First-principles data

parallel bilayer of GaS with its upper layer shifted 1/6 of the cell's long diagonal from AbbA AbbA stacking, under a vertical pressure of 1 GPa, sites lettered from the bottom, anions in capitals, AbbA BccB is at 1/3; r²SCAN+rVV10 (remark: not checked against measurements); relative enthalpy (energy) w.r.t. the AbbA BccB stacking configuration: 63.22 meV per unit cell; interlayer spacing d (between the facing atomic planes): 3.361 Å; potential step ΔV (upper minus lower vacuum): -1.7 mV